Simulation summary

TiCrCN (R3m, rhombohedral), at p = 7.5 GPa by WC → density of states within about 0.2 eV of the Fermi level 0.702 states/eV per atom, mean Fermi velocity 2.563 10⁵ m/s, spin polarisation near the Fermi level 44.79 %, largest spin moment on one atom 1.732 μB
AgNiTi (I4mm, tetragonal) by HSE06 hybrid DFT → density of states within about 0.2 eV of the Fermi level 0.270 states/eV per atom, mean Fermi velocity 5.662 10⁵ m/s, shear modulus (Hill average) 60.82 GPa, Young's modulus (Hill average) 160.2 GPa, elastic constant C11 206.1 GPa, elastic constant C12 153.5 GPa
RhPt₃ (Cmmm, orthorhombic) by r2SCAN meta-GGA → density of states within about 0.2 eV of the Fermi level 1.781 states/eV per atom, mean Fermi velocity 3.413 10⁵ m/s, Drude plasma energy (mean over directions) 7.966 eV, resistivity times mean free path, ρλ (mean over directions) 3.713 10⁻¹⁶ Ω m²
IrRu₅CrTi (Amm2, orthorhombic) by WC → density of states within about 0.2 eV of the Fermi level 1.039 states/eV per atom
Nb₃Ti (P4/nmm, tetragonal) by HSEsol → density of states within about 0.2 eV of the Fermi level 1.218 states/eV per atom
Na2Fe2OS2 (I4/mmm) by EV93 → density of states within about 0.2 eV of the Fermi level 0.426 states/eV per atom, spin polarisation near the Fermi level -67.60 %, largest spin moment on one atom 3.487 μB
AgBSe₂ (C2/m, monoclinic) by r2SCAN+D3(BJ) → density of states within about 0.2 eV of the Fermi level 0.285 states/eV per atom
B2 RhAl (Pm-3m), +2% uniaxial strain along [110] by HSE06 hybrid DFT → density of states within about 0.2 eV of the Fermi level 0.179 states/eV per atom, mean Fermi velocity 7.793 10⁵ m/s, energy relative to the unstrained cell 4.744 meV/atom, uniaxial stress, positive in tension 5.927 GPa
Rh2CuGe (Fm-3m) by HSE06 hybrid DFT → density of states within about 0.2 eV of the Fermi level 0.274 states/eV per atom, mean Fermi velocity 7.434 10⁵ m/s
AgCs₃Te (P6₃/m, hexagonal) by r2SCAN+rVV10 (remark: doubtful) → density of states within about 0.2 eV of the Fermi level 0.335 states/eV per atom
PtPdB₂ (I4̄m2, tetragonal), at p = 4.5 GPa by HISS+SOC → density of states within about 0.2 eV of the Fermi level 0.104 states/eV per atom
RhIr₂Fe (I4̄m2, tetragonal), at p = 4 GPa by r2SCAN meta-GGA → density of states within about 0.2 eV of the Fermi level 0.696 states/eV per atom, mean Fermi velocity 4.052 10⁵ m/s, spin polarisation near the Fermi level 7.62 %, largest spin moment on one atom 3.232 μB
Ta2HfW3 (Cmmm) by r2SCAN+D3(BJ)-ATM → density of states within about 0.2 eV of the Fermi level 0.919 states/eV per atom
Ir₂CaC₂ (Fddd, orthorhombic) by HSE06 hybrid DFT → density of states within about 0.2 eV of the Fermi level 0.322 states/eV per atom
GaAg₃La (Cm, monoclinic) by r2SCAN+SOC (remark: doubtful: it relaxed to a cell whose proportions differ from the given one's by over 8%) → density of states within about 0.2 eV of the Fermi level 0.408 states/eV per atom
Ga₂Ni₃Y (Cmmm, orthorhombic) by LAK → density of states within about 0.2 eV of the Fermi level 0.717 states/eV per atom
AlB2-type ZrB2 (P6/mmm), +1% biaxial strain in the (10-10) plane by MS1 → density of states within about 0.2 eV of the Fermi level 0.102 states/eV per atom, energy relative to the unstrained cell 3.606 meV/atom, mean in-plane stress, positive in tension 5.752 GPa
Rh₅Nb (Cmmm, orthorhombic), +1.2% isotropic strain within the (001) plane by DFT (PBEsol) → density of states within about 0.2 eV of the Fermi level 0.846 states/eV per atom, energy relative to the unstrained cell 5.683 meV/atom, mean in-plane stress, positive in tension 5.168 GPa
CoCrTa₂ (Fm3̄m, cubic) by DFT (PBEsol) → density of states within about 0.2 eV of the Fermi level 0.692 states/eV per atom, mean Fermi velocity 3.324 10⁵ m/s, spin polarisation near the Fermi level 49.12 %, shear modulus (Hill average) 89.08 GPa, Young's modulus (Hill average) 237.6 GPa, elastic constant C11 375.1 GPa
ZrTiAu (I4mm), on the lattice of ZrTiPd by r2SCAN meta-GGA (remark: doubtful: the average over energy may be far from the value at the Fermi level itself, and can even change the other way) → density of states within about 0.2 eV of the Fermi level 0.511 states/eV per atom
Zr₂HfCN₂ (I4mm, tetragonal) by rMS-RPBEl → density of states within about 0.2 eV of the Fermi level 0.252 states/eV per atom
Ti3Mo3IrCu (R3) by r2SCAN meta-GGA → density of states within about 0.2 eV of the Fermi level 0.728 states/eV per atom
TiNb₂Mg (P4/mmm, tetragonal) by HISS+SOC (remark: doubtful) → density of states within about 0.2 eV of the Fermi level 0.730 states/eV per atom, mean Fermi velocity 2.995 10⁵ m/s
FePdOTe (P4/nmm, tetragonal), ε = -1.5% along [110], all other strain components zero by r2SCAN meta-GGA (remark: doubtful: it relaxed to a cell whose proportions differ from the given one's by over 8%) → density of states within about 0.2 eV of the Fermi level 0.438 states/eV per atom, spin polarisation near the Fermi level -31.46 %, largest spin moment on one atom 3.721 μB, energy relative to the unstrained cell 3.133 meV/atom, uniaxial stress, positive in tension -3.821 GPa